DFT results

According to r2SCAN, an O atom (neighbours Zn at 1.89 Å (which has 4 O), Zn at 1.96 Å (4 O), In at 2.19 Å (6 O), In at 2.39 Å (6 O); 2.31 Å from the defect) with the most spin in its sphere at interstitial H (charge 0; as H on metal; nearest metals Zn at 1.8 Å, In at 2.0 Å, Zn at 3.1 Å, In at 3.1 Å and Zn at 3.1 Å) in amorphous multicomponent oxide with In, Ga and Zn cations in a mole ratio of 4:2:3 (remark: a learned potential made the glass; the structure isn't a minimum in HSE06; this form is never the stable one in HSE06) has a s-orbital spin population in the atom's PAW sphere of 0.005 electrons and a p-electron spin moment of the atom within its PAW sphere of 0.204 electrons.
According to transition-state theory on rev-vdW-DF2//r2SCAN+rVV10, the reaction O-H* + Ru(chd)(CO)3 → O-Ru(CO)3(chd·H)* (Ru(chd)(CO)3 = tricarbonyl(1,3-cyclohexadiene)ruthenium) on a-SiO₂ with an OH site density of 4.1 sites/nm² (in-plane cell area 1.45 nm², pressure of the gas 10 Pa) (remark: this method missed its lab check on sticking probabilities; an approximate top, which may be no true saddle; one patch of a glass that a learned potential made; the slab has a lower form) has an activation energy of the reaction from the adsorbed state, from the local Arrhenius slope at 250 °C of 0.66 eV, a log10 of the rate constant from the adsorbed state in s⁻¹ at 250 °C of 7.1, a log10 of the back-reaction rate constant in s⁻¹ at 250 °C of 10.2 and a lg(rf / s⁻¹) per site, reverse reaction excluded, T = 250 °C of -1.1.
At the ωB97X-D3(BJ) level, gaseous SiCp (name: (cyclopentadienyl)silicon) shows a Hirshfeld partial charge on silicon of 0.08 e, a Hirshfeld partial charge on the cyclopentadienyl (Cp) ligand of -0.08 e, a Hirshfeld atomic spin population of silicon of 0.69 and an integrated spin density on the cyclopentadienyl moiety (Hirshfeld partitioning) of 0.32.
According to r2SCAN, O interstitial in amorphous InGaZnO₄ (local structure when q = 0: peroxide unit, one O bound to Ga/In at 1.94/2.21 Å, the other to In/Zn at 2.10/2.17 Å) (remark: a learned potential made the glass; not checked against measurements, and a related check on crystals missed; the RPA puts such levels lower in energy; one site in one model) has a (2−/0) level's depth below the conduction band minimum of 1.07 eV.
According to RPBE//rev-vdW-DF2, the reaction Mo(EtCp)2* + O* → Mo(EtCp)* + cyclo[C(CH2CH3)(O)CHCHCHCH]* on Mo(110) (remark: this method puts whole depositions too far uphill) has a reaction energy at infinite separation of the adsorbed species of 1.75 eV.
At the ωB97X-D3(BJ) level, gaseous ZnCl(iPr-amd)⁺ (doublet, cation of: chloro(N,N'-diisopropylacetamidinato)zinc) shows a Hirshfeld partial charge on zinc of 0.57 e, a Hirshfeld partial charge on chlorine of -0.26 e, a Hirshfeld charge on the N,N'-diisopropylacetamidinato ligand of 0.69 e, a Hirshfeld atomic spin population of zinc of 0.01, a Hirshfeld atomic spin population of chlorine of 0.00 and a Hirshfeld spin population on the N,N'-diisopropylacetamidinato ligand of 0.99.
According to r2SCAN, a Ga atom (bonded to 4 O and 1 H; to 4 O without the defect; 1.90 Å from the defect) at an O vacancy holding one H (charge -1; as H on metal; the missing O was bonded to 2 Ga and 2 Zn; nearest metals Ga at 1.3 Å, Zn at 1.8 Å, Zn at 2.0 Å, Zn at 3.1 Å and Ga at 3.6 Å) in amorphous multicomponent oxide with In, Ga and Zn cations in a mole ratio of 1:3:6 (remark: not checked against measurements; a learned potential made the glass; metals trap two of the electrons, and in HSE06 such forms are almost never as stable as charge +1; includes a lasting rearrangement of the glass; without the cell's charged background, about 0.2 eV higher per unit of positive charge; with the core hole its sign may differ) has an initial-state Ga 1s core-level binding energy shift relative to the Ga average in the defect-free film of -0.34 eV and an initial-state Ga 1s core-level binding energy shift relative to the same atom in the defect-free structure of -0.05 eV.
According to PBEsol, antisite disorder in Mo3Al (Pm-3n) (long-range order parameter 0.50, where 1 is ordered and 0 random) has a theoretical density of 8.66 g/cm³ and a volume change relative to the perfect crystal with the same number of lattice sites (uncertainty at least 0.5 percentage points) of 2.1 %.
According to TASK, SrNi2Ge (P63/mmc) (remark: not checked against measurements) has a ballistic conductance per unit area across the (0001) plane of 0.166 ×10¹⁵ S/m², a ballistic conductance per unit area across the (10-10) plane of 0.878 ×10¹⁵ S/m², a ballistic conductance per unit area across the (11-20) plane of 0.865 ×10¹⁵ S/m², a ballistic conductance per unit area across the (10-11) plane of 0.834 ×10¹⁵ S/m² and a direction-averaged specific Sharvin conductance of 0.695 ×10¹⁵ S/m².
At the LDA level, Lu-substituted wurtzite Ga₀.₇₅Sc₀.₂₅N (2.08% cation-site substitution) (0 GPa, one Ga₃₅Sc₁₂LuN₄₈ quasirandom supercell, spatially uniform +P to −P switching through P6_3/mmc) (remark: not checked against measurements) shows a polarisation switching barrier of 239.4 meV per formula unit, an end-point energy difference of the switching path (final minus initial) at fixed dopant arrangement of 3.8 meV per formula unit and a switched charge density along c divided by two (Ps) of 122.4 μC/cm2.
According to PBEsol on r2SCAN geometries, Zn_Ru in cubic RuAl (ruthenium aluminide) (Pm-3m, No. 221) (chemical-potential range limited by precipitation of the pure elements or by vacancies forming spontaneously, without other compounds as competing phases) (remark: not checked against measurements) has an E_sol(Zn), Ru-rich, μ_Zn = E_bulk(Zn) of 0.42 eV and an E_sol(Zn), Al-rich, μ_Zn = E_bulk(Zn) of -0.84 eV.
At the transition-state theory with Eckart tunneling on r2SCAN-D4//ωB97X-D3(BJ) level, the gas-phase reaction Hf(CH3O)(MeCp)2(CH3) + SiH3NHSiH3 → Hf(N(SiH3)2)(CH3O)(MeCp)(CH3) + MeCpH (second reactant: a molecular model of an imide bridge; surface modeled: silicon nitride; MeCpH: 1-methylcyclopentadiene) (remark: not checked against measurements) shows a common logarithm of the high-pressure limiting rate coefficient in cm³ molecule⁻¹ s⁻¹ at 100 °C of -30.3, a common logarithm of the high-pressure limiting rate coefficient in cm³ molecule⁻¹ s⁻¹ at 200 °C of -27.4, a common logarithm of the high-pressure limiting rate coefficient in cm³ molecule⁻¹ s⁻¹ at 300 °C of -25.5 and a common logarithm of the high-pressure limiting rate coefficient in cm³ molecule⁻¹ s⁻¹ at 400 °C of -24.1.
At the r2SCAN-D4//ωB97X-D3(BJ) level, the gas-phase dissociative ionization e⁻ + SiH3(nPr) → SiH2(nPr)⁺ + H + 2 e⁻ (remark: not checked against measurements) shows a thermochemical onset at 0 K of 10.78 eV.
According to HSE06, Moᵢ in α-alumina (R-3c, No. 167) (most stable configuration of each charge state) (remark: the supercell may bias an open shell's anisotropy; not checked against measurements) has an algebraically smallest eigenvalue of Pij, the elastic dipole tensor, in the +2 charge state with EF at the valence-band edge (positive if the crystal expands) of 23.6 eV, a second-largest principal value of the elastic dipole tensor Pij at q = +2 with the Fermi level at the valence band edge (positive sign for expansion) of 23.6 eV and a maximum eigenvalue of the elastic dipole tensor Pij for q = +2 and EF = E_VBM (positive = expansive) of 44.8 eV.
At the r2SCAN+rVV10 level, single Na atom on free-standing pristine h-BN monolayer (at the saddle point for penetration through the sheet) shows a sheet deformation energy of 10.34 eV.
At the PBE0-D3(BJ)/SMD//B3LYP-D4 with no outer waters level, the aqueous conversion of [Co(NH3)3(H2O)3]²⁺ (octahedral, quartet) to [Co(NH3)3(H2O)3]²⁺ (octahedral, doublet) (remark: not checked against measurements) shows a standard Gibbs energy difference (products − reactants) at 25 °C of 46.4 kJ mol⁻¹.
At the r2SCAN-D4//ωB97X-D3(BJ) level, gaseous MoO2(NH2)2 (name: diamidodioxomolybdenum) (remark: not checked against measurements) shows a VIE of 9.41 eV, an adiabatic ionization energy (AIE) of 9.33 eV, an adiabatic electron affinity (AEA) of 0.89 eV and a negative-ion vertical detachment energy of 1.92 eV.
According to r2SCAN-D4//PBE0-D3(BJ), the gas-phase reaction Zr(OiPr)4 + NH3 → Zr(NH2)(OiPr)3 + iPrOH (remark: not checked against measurements) has a reaction enthalpy at 298 K of 80.2 kJ mol⁻¹.
At the HSE06 + one-dimensional multiphonon theory level, Rh on Hf's site in monoclinic HfO2 (P21/c) (net spin 1 μB at charge -2 and 0 μB at charge -3, in a metastable form at charge -2) (remark: depends on where the coupling is taken; such values missed their lab check badly, and real capture can be far faster) shows an electron-capture cross section of the -2 charge state at 300 K, direct multiphonon process of 4.1e-23 cm², an electron-capture cross section of the -2 charge state at 150 K, direct multiphonon process of 1.5e-24 cm², an electron-capture cross section of the -2 charge state at 450 K, direct multiphonon process of 2.4e-22 cm², a direct multiphonon electron capture coefficient at 300 K for the defect in charge state -2 of 3.8e-16 cm³/s and an Ea of the electron capture cross section around 300 K, defect initially in charge state -2 of 0.12 eV.
At the RPBE at r2SCAN's lattice level, C on Si's site next to Zn on Si's site in diamond cubic Si (Fd-3m) (charge -1, Cs but nearly C3v symmetry, local vibrational mode: the highest of 3) shows a harmonic mode frequency ω (64-site supercell, Brillouin zone sampled at one point) of 640 cm⁻¹.
According to PBE0-D3(BJ) on r2SCAN+rVV10 geometries, the reaction Si-N + NH3 → Si-NH2 + H-N of one molecule with one Si-N bond in SiOCN glass (H atomic fraction 11%, model stoichiometry Si₄₀O₄₀N₁₈C₁₀H₁₄) (local environment of one typical 1.77 Å bond: 1 O, 2 N and 1 C around the attacked Si, 3 Si around the departing N, with angles of 107° and 122° to the bond at the latter) (remark: the glass is a bond-switching model; leaves out any barrier to the bond's final parting) has a theoretical HOMO–LUMO gap of the transition-state cell at Γ of 6.39 eV.
At the PBEsol level, a 2-atom tantalum nucleus on the clean RuO₂(110) surface (minimum-energy geometry found, adsorbate–surface reaction allowed) (remark: it reacts with the surface, and a lower structure may well be missing; the slab's magnetism may be an artefact) shows a r_min(Ta-Ta) within the cluster of 3.37 Å, a shortest distance to a surface O atom of 1.81 Å, an overall charge state of the cluster from Bader charge analysis of 5.24 e, a Σm_Hirshfeld over the cluster atoms (spin only) of 0.0 μ_B and an energy to detach the cluster from the support with its shape held frozen (positive if bound) of 21.58 eV.
At the transition-state theory on rev-vdW-DF2//r2SCAN+rVV10 level, HfCl4 adsorbed on clean (110) facet of W (surface cell area 1.13 nm²) (remark: this method missed its lab check on desorption) shows an Arrhenius Ea for molecular desorption at 250 °C of 2.63 eV, a log10(k_des/s⁻¹) for molecular desorption at 150 °C of -14.0, a log10(k_des/s⁻¹) for molecular desorption at 250 °C of -8.0, a log10(k_des/s⁻¹) for molecular desorption at 350 °C of -3.9 and a log10(k_des/s⁻¹) for molecular desorption at 450 °C of -1.0.
At the LDA level, wurtzite AlN with 12.5% Ga and 12.5% Lu on the cation sublattice (fully relaxed Al₃₆Ga₆Lu₆N₄₈ supercell, one special quasi-random structure) (remark: the same calculation in r2SCAN+rVV10 missed its lab check) shows a k_t² of 9.3 %.
At the PBEsol level, gallium-doped tetragonal Hf₀.₅Zr₀.₅O₂ (space group P42/nmc) with Ga on 6.25% of its cation sites and compensating vacancies on 1.56% of its O sites (in-plane lattice fixed to the polar phase's (111) plane at -2% biaxial strain, most stable orientation of this phase, one Hf₁₅Zr₁₅Ga₂O₆₃ special quasirandom structure) (remark: not checked against measurements; the tetragonal cell is distorted, and is tetragonal only on average) shows a short lattice constant of the pseudocubic cell of 5.075 Å, an intermediate pseudocubic lattice constant of 5.090 Å and a longest cell edge in the pseudocubic setting of 5.210 Å.
At the r2SCAN+rVV10 level, an N atom (bonded to H and 2 C) of gaseous diisopropylamine (HNiPr2) (free molecule) shows a N-H bond distance of 1.02 Å and a N-C bond distance of 1.46 Å.
According to binary-encounter-Bethe (BEB) theory on Hartree-Fock orbitals with an ωB97M-V threshold, gaseous AlH2(OMe) (name: dihydrido(methoxo)aluminium) (remark: not checked against measurements) has an electron-impact total ionization cross section (TICS) at 100 eV of 7.70 Å², an electron-impact total ionization cross section (TICS) at 200 eV of 6.08 Å², an electron-impact total ionization cross section (TICS) at 500 eV of 3.56 Å² and an electron-impact total ionization cross section (TICS) at 1000 eV of 2.15 Å².
At the B2GP-PLYP-D3(BJ)//ωB97X-D3(BJ) level, the gas-phase dissociative ionization e⁻ + GaMeI2 → GaI2 + CH3⁺ + 2 e⁻ (remark: not checked against measurements) shows a thermochemical onset at 0 K of 12.69 eV.
According to r2SCAN+rVV10, the etch step *AlF2 + *F → AlF3(g) (the Al is an adatom, and takes F from the terrace) on NiAl(110) with 1.1 F per nm² on its terrace (0.92 nm² cell) (remark: not checked against measurements; another form of the site takes a further ligand with no barrier) has an activation energy Ea of 0.06 eV, an activation energy of the reverse reaction, measured from the adsorbed products of 0.21 eV and an overall barrier height with desorption, max(Ej − Ei) for state j after state i of 1.49 eV.
According to r2SCAN, an O atom (bonded to 2 In and 2 Ga; 2.74 Å from the defect) at interstitial H (charge -1; as a hydroxyl; nearest metals Ga at 2.5 Å, In at 2.6 Å, Ga at 2.6 Å, In at 2.8 Å and Ga at 2.9 Å) in amorphous In-Ga oxide (In:Ga = 1:2) (remark: not checked against measurements; a learned potential made the glass; metals trap two of the electrons, and in HSE06 such forms are almost never as stable as charge +1; includes a lasting rearrangement of the glass; without the cell's charged background, about 0.2 eV higher per unit of positive charge; with the core hole its sign may differ) has an initial-state O 1s core-level binding energy shift relative to the O average in the defect-free film of -0.48 eV and an initial-state O 1s core-level binding energy shift relative to the same atom in the defect-free structure of -0.13 eV.
According to LC-ωPBE-D3(BJ)/SMD//B3LYP-D4 with no outer waters, C₆H₁₂NO₄⁻ binding to [Cu(H₂O)₄]⁺ in water to give [Cu(C₆H₁₂NO₄)(H₂O)] with release of 3 H₂O (ligand, in any protonation state: bicinate) (remark: the same calculation in ωB97M-V/SMD missed its lab check; the method's mean absolute error on like measurements is 8.8 log units) has a log K for binding at 25 °C of 12.5.
According to ωB97M-V//ωB97X-D3(BJ), gaseous RhF(CO)2 (name: dicarbonylfluororhodium) (remark: not checked against measurements) has a VIE of 9.60 eV, an adiabatic ionization energy (AIE) of 9.26 eV, a vertical EA of 1.39 eV, an adiabatic electron affinity (AEA) of 1.87 eV and a negative-ion vertical detachment energy of 2.43 eV.